[HSE06] Ag2B2S3Se [#5], C2 order with 54% unlike pairs (remark: doubtful: a label or description may not fit the structure that was computed): energy difference ΔE with respect to the C2 arrangement having 46% dissimilar-atom pairs = -0.115 meV/atom